{"formula": "C-type yttrium sesquioxide", "case": "Al at the Y position (Al_Y), charge +1, C1 but nearly C2 symmetry, local vibrational mode: the only one, mainly a stretch of O-Al", "xc": "r²SCAN", "remark": "its lab check passed, but had no case like this; may lie within the host's longitudinal optical band", "harmonic wavenumber [cm^-1]": 646, "harmonic frequency ω with an O atom 1.83 Å away from the defect's Al labeled as ¹⁸O instead of ¹⁶O [cm^-1]": 634}
{"formula": "α-cristobalite SiO2(101) surface with 4.9 single silanol groups per nm²", "case": "gain peak (mostly the O-H stretch of hydrogen-bonded OH bonded to Al and Si) in the infrared difference spectrum (after less before, reacting groups only, field normal to the surface, 20 cm-1 line width) of the step Al-O-H* + HfCl4 → Al-O-HfCl3* + HCl (earlier: AlMe3 monomer binds at O-H and loses Me as CH4, then H2O replaces the grafted group's Me with OH, releasing CH4 (twice)), 1.6 nm² cell", "xc": "r2SCAN+rVV10", "remark": "such values missed their lab check in r2SCAN+rVV10; the product may have lower forms", "harmonic wavenumber [cm^-1]": 3128}
{"formula": "amorphous Si3N4 surface terminated with 4.3 NH2 and 4.3 NH groups per nm²", "case": "band of the antisymmetric N-H stretch of weakly hydrogen-bonded NH2 bonded to Si (mixed with the symmetric N-H stretch of hydrogen-bonded NH2 bonded to Si; one mode per cell) at the reacting site before the step N-H* + HfCl4 → N-HfCl3* + HCl, 1.2 nm² cell", "xc": "rev-vdW-DF2", "remark": "such values missed their lab check in r2SCAN+rVV10; one small patch, and a learned potential made the glass", "harmonic wavenumber [cm^-1]": 3408}
{"formula": "HfZrO4", "sg": "Pc", "case": "C on O's site next to C on O's site, polar orthorhombic phase, Hf and Zr in alternate (001) planes, charge +4, at a 4-fold site of O, C1 symmetry, local vibrational mode: the 3rd highest of 4", "xc": "PBEsol at r2SCAN's lattice", "remark": "its lab check passed, but had no case like this; the structure may be metastable in r2SCAN", "harmonic wavenumber [cm^-1]": 930}
{"formula": "zinc-blende gallium monoarsenide", "sg": "F-43m, No. 216", "case": "N–vacancy complex (N_As–V_As), charge +3, Cs symmetry, local vibrational mode: the 2nd highest of 3", "xc": "HSE06 at r2SCAN's lattice", "harmonic vibrational frequency (64-site supercell, single k-point) [cm^-1]": 457}
{"formula": "Ru(0001), with a quarter layer of O in hcp hollows (2×2)", "case": "band of the antisymmetric C-H stretch of CH3 bonded to C (2 modes per cell) at the reacting site after the step Pt(MeCp)Me3 → Pt(MeCp)Me2* + Me*, 1.0 nm² cell", "xc": "GGA-PBEsol", "remark": "such values missed their lab check in r2SCAN+rVV10; the product may have lower forms", "ω_harm (intensity-weighted mean) [cm^-1]": 3037}
{"formula": "HfSiO4", "sg": "I41/amd", "case": "N on O's site next to Si on Hf's site, charge 0, Cs symmetry, local vibrational mode: the 3rd highest of 3, mostly of atoms other than the defect's Si and N, in a phonon gap", "xc": "r²SCAN", "remark": "its lab check passed, but had no case like this; may depend on the cell's size and k-points; may lie within the host's longitudinal optical band", "harmonic wavenumber [cm^-1]": 700, "wavenumber ν̃ in the harmonic approximation (Si-30 replacing Si-28 on the defect's Si site) [cm^-1]": 699}
{"formula": "hydroxylated (001) face of monoclinic-phase HfO2 with bridge-bonded OH at an areal density of 7.6 nm⁻²", "case": "band of the bend of OH bonded to two Hf (the 2nd highest in wavenumber of 4 such; 2 modes per cell) at the reacting site before the step O-H* + (O)2HfCl2* → (O)3HfCl* + HCl (earlier: HfCl4 binds at O-H and loses Cl as HCl, then the grafted group loses Cl as HCl to another O-H; one surface proton had also moved), 1.1 nm² cell", "xc": "GGA-PBEsol", "remark": "such values missed their lab check in r2SCAN+rVV10", "ω_harm (intensity-weighted mean) [cm^-1]": 868}
{"formula": "wurtzite GaN", "sg": "P63mc", "case": "S on N's site next to a vacancy of N, charge 0, Cs symmetry, local vibrational mode: the highest of 3, mainly a stretch of Ga-S, in a phonon gap", "xc": "r²SCAN", "remark": "its lab check passed, but had no case like this; the structure may be metastable in r2SCAN", "harmonic wavenumber [cm^-1]": 384, "vibrational frequency in the harmonic approximation with the defect's sulfur-32 replaced by sulfur-34 [cm^-1]": 375}
{"formula": "Mo(110)-(2×1)-O with O in threefold hollows at half-monolayer coverage", "case": "band of the skeletal bend at N bonded to two C and two Mo (mixed with the symmetric Mo-N stretch of N bonded to two C and two Mo; rock of CH3 bonded to N; the higher in wavenumber of 2 such; one mode per cell) at the reacting site after the step SiMe3(NMe2) → SiMe3* + NMe2*, 1.1 nm² cell", "xc": "r2SCAN+rVV10", "remark": "such values missed their lab check in r2SCAN+rVV10; the product may have lower forms", "harmonic wavenumber [cm^-1]": 538, "ν̃_harm with H replaced by ²H [cm^-1]": 461}
{"formula": "BN (boron nitride)", "sg": "F-43m, No. 216", "case": "vacancy–H complex (V_N–H_i), charge 0, C3v symmetry, local vibrational mode: the only one, mainly a stretch of B-H", "xc": "RPBE at r2SCAN's lattice", "harmonic wavenumber [cm^-1]": 3180}
{"formula": "wurtzite beryllium monoxide", "sg": "P6_3mc, No. 186", "case": "B–B complex (B_Be–B_Be), charge 0, C1 symmetry, local vibrational mode: the highest of 2, mainly a stretch of O-B", "xc": "HSE06 at r2SCAN's lattice", "remark": "its lab check passed, but had no case like this", "harmonic wavenumber [cm^-1]": 1215}
{"formula": "H-terminated Si(110) (one H per surface Si atom)", "case": "band of the antisymmetric Si-C stretch of CH3 bonded to Si (mixed with the rock of CH3 bonded to Si; 2 modes per cell) at the reacting site after the step Si-H* + SiMe3(NMe2) → Si-SiMe3* + HNMe2, 1.3 nm² cell", "xc": "rev-vdW-DF2", "remark": "the product may have lower forms", "ω_harm (intensity-weighted mean) [cm^-1]": 672}
{"formula": "OH-terminated α-Al2O3(0001) with 15.3 bridging OH nm⁻²", "case": "gain peak (mostly the O-H stretch of hydrogen-bonded OH bonded to two Al and Ru; the higher in wavenumber of 2 such) in the infrared difference spectrum (after less before, reacting groups only, field normal to the surface, 20 cm-1 line width) of the step O-H* + Ru(EtCp)2 → O-Ru(EtCp)* + EtCpH, 1.4 nm² cell", "xc": "r2SCAN+rVV10", "remark": "such values missed their lab check in r2SCAN+rVV10; the product may have lower forms", "harmonic wavenumber [cm^-1]": 3634}
{"formula": "otherwise H-covered Ge(110)", "case": "band of the antisymmetric B-H stretch of BH2 bonded to two Ge (one mode per cell) at the reacting site after the step B2H6(g) → BH3* + BH3(g) (at two bonded surface atoms (bare Ge and bare Ge)), 1.4 nm² cell", "xc": "r2SCAN+rVV10", "remark": "the product may have lower forms", "harmonic wavenumber [cm^-1]": 2653, "anharmonic vibrational frequency in the Morse approximation [cm^-1]": 2551, "ν̃_harm with H replaced by ²H [cm^-1]": 1988}
{"formula": "rutile germanium(IV) oxide", "sg": "P4_2/mnm, No. 136", "case": "Si–H complex (Si_Ge–H_i), charge +1, Cs symmetry, local vibrational mode: the 2nd highest of 4, a bend or wag of H across its bond to O", "xc": "PBEsol at r2SCAN's lattice", "harmonic wavenumber [cm^-1]": 1239}
{"formula": "amorphous InGaZnO4 with 6.9 OH per nm²", "case": "band of the W-F stretch of F bonded to W (mixed with the W-O stretch of OH bonded to Ga and W; skeletal bend at W bonded to five F and two O; the 3rd highest in wavenumber of 3 such; one mode per cell) at the reacting site before the step O-WF5* + H2O → O-WF4(OH)* + HF (earlier: WF6 binds at O-H and loses F as HF), 1.2 nm² cell", "xc": "r2SCAN+rVV10", "remark": "such values missed their lab check in r2SCAN+rVV10; one small patch, and a learned potential made the glass", "harmonic wavenumber [cm^-1]": 488}
{"formula": "amorphous Si2N2O surface terminated with 1.7 NH2, 3.4 OH and 3.4 NH groups per nm²", "case": "band of the O-H stretch of OH bonded to Si (one mode per cell), 1.2 nm² cell", "xc": "rev-vdW-DF2", "remark": "such values missed their lab check in r2SCAN+rVV10; one small patch, and a learned potential made the glass", "harmonic wavenumber [cm^-1]": 3668}
{"formula": "bare W(110)", "case": "band of the skeletal bend at C bonded to two C, N and two W (mixed with the skeletal bend at CH bonded to two C and two W; skeletal bend at CH bonded to two C and W; the highest in wavenumber of 3 such; one mode per cell) at the reacting site after the step aniline → NHPh* + H* (aniline dissociates at a bond to H), 1.1 nm² cell", "xc": "GGA-PBEsol", "remark": "such values missed their lab check in r2SCAN+rVV10; the product may have lower forms", "harmonic wavenumber [cm^-1]": 510}
{"formula": "wurtzite AlN", "sg": "P63mc", "case": "interstitial N next to interstitial N, charge +2, Cs symmetry, local vibrational mode: the 3rd highest of 4, mainly a stretch of N-N", "xc": "r²SCAN", "harmonic wavenumber [cm^-1]": 1161, "vibrational frequency in the harmonic approximation with both defect N atoms labeled as ¹⁵N rather than ¹⁴N [cm^-1]": 1140, "harmonic frequency with ¹⁵N substituted for ¹⁴N at an N site 1.37 Å from the defect N atom [cm^-1]": 1146}
{"formula": "uncovered (111) face of iridium", "case": "band of the rock of CH3 bonded to Pt (6 modes per cell) at the reacting site after the step Pt(MeCp)Me3 → C9H15Pt* + H* (Pt(MeCp)Me3 dissociates at a C-H bond of the ring's methyl), 1.0 nm² cell", "xc": "GGA-PBEsol", "remark": "such values missed their lab check in r2SCAN+rVV10; the product may have lower forms", "ω_harm (intensity-weighted mean) [cm^-1]": 836}
{"formula": "zircon (ZrSiO4)", "case": "P–H complex (P_Si–H_i), charge 0, Cs symmetry, local vibrational mode: the 3rd highest of 5, a bend or wag of H across its bond to P", "xc": "RPBE at r2SCAN's lattice", "remark": "may lie within the host's longitudinal optical band", "harmonic wavenumber [cm^-1]": 1078}
{"formula": "4H-carborundum", "case": "Cl–P complex (Cl_C–P_C), 4H polytype, charge 0, Cs symmetry, local vibrational mode: the highest of 3, mainly a stretch of Si-P, in a phonon gap", "xc": "r²SCAN", "remark": "its lab check passed, but had no case like this", "harmonic wavenumber [cm^-1]": 678}
{"formula": "bixbyite diindium trioxide", "case": "N–N complex (N_O–N_O), charge +1, C2 symmetry, local vibrational mode: the only one, mainly a stretch of N-N", "xc": "r²SCAN", "remark": "its lab check passed, but had no case like this", "harmonic wavenumber [cm^-1]": 997, "vibrational frequency in the harmonic approximation with both defect N atoms labeled as ¹⁵N rather than ¹⁴N [cm^-1]": 963}
{"formula": "zinc-blende InP", "sg": "F-43m", "case": "B on In's site next to interstitial H, charge +1, C3v symmetry, local vibrational mode: the 8th highest of 10, in a phonon gap", "xc": "r²SCAN", "remark": "its lab check passed, but had no case like this", "harmonic wavenumber [cm^-1]": 242, "mode wavenumber in the harmonic approximation (defect B as B-10 rather than B-11) [cm^-1]": 244}